First-principles data

| formula | system | method | remark | result |
|---|---|---|---|---|
| interstitial C near the interface between nitrided SiO₂ and the (112̄0) face of 4H-SiC | d = 0.1 Å from interface 2 (a-SiO₂ side), H_1N_1Si_1 neighbour shell at q = +2, O_1Si_2 at q = -2 | r²SCAN | one site in one model; includes a wider rearrangement of the stack; its rebonding leaves an atom further out short of a bond; the defect moves or rebonds away from this site; the same calculation in HSE06 missed its lab check | effective correlation energy U (charge 0) 3.48 eV |
| nitrogen vacancy near the interface of (11̄00)-oriented GaN with Si₃N₄ | depth 1.6 Å in GaN from interface 2, 4 Ga nearest neighbours | TASK | one site in one model; not converged with the cell's size; the same calculation in HSE06 missed its lab check | effective correlation energy U (charge +2) -0.25 eV |
| an Al vacancy near the interface of Si3N4 on the polar faces of Al0.25Ga0.75N | 3.2 Å into the Al0.25Ga0.75N from interface 1, the metal face, (0001), of Al0.25Ga0.75N against Si3N4, at a site bonded to 4 N | HISS | one site in one model; the defect moves or rebonds away from this site; a broken-symmetry spin state; the same calculation in HSE06 missed its lab check | effective correlation energy U (charge 0) 0.38 eV |
| Si vacancy defect near the (001) Si/HfSiO₄ interface | in Si, 1.8 Å from interface 1 (upper Si(001) face in contact with HfSiO₄), site coordinated by 4 Si | TASK | one site in one model; a nearby site is lower; a lower state of another sort isn't counted; the defect moves or rebonds away from this site; includes a wider rearrangement of the stack; the same calculation in HSE06 missed its lab check | effective correlation energy U (charge +1) 0.74 eV |
| N on O's site near the interface of Al2O3 on Al0.25Ga0.75N(0001) | 1.0 Å into the amorphous Al2O3 from interface 1, the Ga face, (0001), of Al0.25Ga0.75N against Al2O3, at a site bonded to 2 Al + 1 Ga | r²SCAN | one site in one model; includes a wider rearrangement of the stack; not converged with the cell's size; the same calculation in HSE06 missed its lab check | effective correlation energy U (charge +1) -0.82 eV |
| hydrogen interstitial close to the amorphous Al₂O₃/amorphous Si₃N₄ interface | 4.0 Å deep in the amorphous Si₃N₄ measured from interface #2, number of N bonds 1 for charge +1 e and 1 for charge -1 e | r²SCAN | one site in one model; the H stays a proton, with its electrons on the stack's own atoms; the same calculation in HSE06 missed its lab check | effective correlation energy U (charge 0) -4.54 eV |
| As vacancy near the interface of In₀.₅Al₀.₅As strained in-plane to the In₀.₅Ga₀.₅As(001) lattice | depth in In₀.₅Al₀.₅As = 2.2 Å relative to interface 1, first-shell neighbours 2×Al, 2×In | HSE | one site in one model; the defect moves or rebonds away from this site; includes a wider rearrangement of the stack; not converged with the cell's size; this method missed its lab check | effective correlation energy U (charge -2) -0.20 eV |
| N_O near the a-Al₂O₃/a-InGaZn₄O₇ interface | at a depth of 5.2 Å in amorphous Al₂O₃ from interface 1, 3-fold coordinated by Al | TASK | one site in one model; the same calculation in HSE06 missed its lab check | effective correlation energy U (charge 0) 0.25 eV |
| Si on Hf's site near the interface of amorphous HfO2 on amorphous In3GaZn2O8 | 2.5 Å into the amorphous HfO2 from interface 1, at a site bonded to 8 O | HSE | one site in one model; involves a charge at which the stack's own anions bond to each other; not converged with the cell's size; this method missed its lab check | effective correlation energy U (charge +3) -0.22 eV; effective correlation energy U (charge +2) 1.26 eV; effective correlation energy U (charge +1) -0.67 eV |
| Si vacancy defect near the (001) Si/Si₂N₂O interface | d = 0.9 Å into Si from interface 1, site coordinated by 2 N and 2 Si atoms | TASK | one site in one model; a nearby site is lower; a lower state of another sort isn't counted; includes a wider rearrangement of the stack; the carrier is trapped on other atoms nearby; its rebonding leaves an atom further out short of a bond; the same calculation in HSE06 missed its lab check | effective correlation energy U (charge +1) 0.47 eV; effective correlation energy U (charge 0) 0.54 eV; effective correlation energy U (charge -1) 0.29 eV |
| interstitial O near the interface of amorphous HfO2 on amorphous InGaZnO4 | 4.5 Å into the amorphous InGaZnO4 from interface 2, bonded to 2 O at charge +2, bonded to 1 In + 2 Zn at charge -2 | TASK | one site in one model; not converged with the cell's size; the same calculation in HSE06 missed its lab check | effective correlation energy U (charge +1) 0.88 eV |
| V_O near the orthorhombic HfO₂(100)/amorphous SiO₂ interface | 1.8 Å into orthorhombic HfO₂ from interface 1, site bonded to 3 Hf | HISS | one site in one model; the same calculation in HSE06 missed its lab check | effective correlation energy U (charge 0) 1.39 eV; effective correlation energy U (charge -1) -0.51 eV |
| interstitial H in the near-interface region of the HfO₂/GaN(0001) system | depth 2.5 Å in GaN from interface 1 between Ga-face (0001) GaN and HfO₂, coordinated by 1 N at q = +1, by 3 Ga at q = -1 | TASK | one site in one model; the same calculation in HSE06 missed its lab check | effective correlation energy U (charge 0) -2.12 eV |
| O vacancy near the interface of amorphous HfO₂ on single-layer WS₂ | at a depth of 3.0 Å in amorphous HfO₂ from interface 2, 4-fold coordinated by Hf | TASK | one site in one model; a nearby site is lower; a lower state of another sort isn't counted; a lower structure may be missing; the same calculation in HSE06 missed its lab check | effective correlation energy U (charge +1) 0.17 eV |
| O_i in low-density a-InGaZnO₄ (ρ = 5.53 g/cm³) | mean across sites | HSE06 (relaxed in HSE06) | a learned potential made the glass; not checked against measurements, and a related check on crystals missed | effective correlation energy U -0.44 eV |
| near-interface germanium interstitial in HfO₂/SiO₂/strained Si₀.₇₅Ge₀.₂₅(001) (lattice-matched in plane to Si) | 7.0 Å into the Si0.75Ge0.25 from interface 4, the lower (001) face of Si0.75Ge0.25 against SiO2, bonded to 2 Ge + 4 Si at charge +2, bonded to 3 Si at charge -2 | HSE | one site in one model; not converged with the cell's size; this method missed its lab check | effective correlation energy U (charge -1) 0.24 eV |
| Si vacancy near the interface of nitrided SiO2 on Si(110) | 2.7 Å into the Si from interface 1, Si coordination 4 | r²SCAN | one site in one model; a nearby site is lower; a lower state of another sort isn't counted; the defect moves or rebonds away from this site; includes a wider rearrangement of the stack; its rebonding leaves an atom further out short of a bond; not converged with the cell's size; the same calculation in HSE06 missed its lab check | effective correlation energy U (charge +1) 0.36 eV; effective correlation energy U (charge 0) 0.76 eV |
| oxygen interstitial close to the amorphous SiO₂/amorphous InGaZnO₄ interface | in a-InGaZnO₄, 5.7 Å from interface 1, bonded to 1 In, 1 O and 1 Zn for q = +2, to 2 Ga, 1 In and 1 Zn for q = -2 | r²SCAN | one site in one model; the defect moves or rebonds away from this site; not converged with the cell's size; an unsure charge correction; its depth differs with its charge; the same calculation in HSE06 missed its lab check | effective correlation energy U (charge +1) -0.15 eV |
| S on Si's site near the interface of pseudomorphic Si0.75Ge0.25 on Si(001) | 2.1 Å into the Si from interface 1, at a site bonded to 4 Si | HSE | one site in one model; this method missed its lab check | effective correlation energy U (charge +1) 0.48 eV |
| O vacancy near the interface of amorphous HfO₂ on single-layer WSe₂ | at a depth of 3.2 Å in amorphous HfO₂ from interface 1, 3-fold coordinated by Hf | TASK | one site in one model; a nearby site is lower; a lower state of another sort isn't counted; the defect moves or rebonds away from this site; a lower structure may be missing; the same calculation in HSE06 missed its lab check | effective correlation energy U (charge +1) 0.45 eV |
| In on Al's site near the interface of Al2O3 on As-terminated In0.5Ga0.5As(001) | depth 0.4 Å into a-Al₂O₃ above interface 1, the upper In₀.₅Ga₀.₅As(001) face with As termination, bonded to 4 O | HISS | one site in one model; includes a wider rearrangement of the stack; not converged with the cell's size; the same calculation in HSE06 missed its lab check | effective correlation energy U (charge -1) -0.78 eV |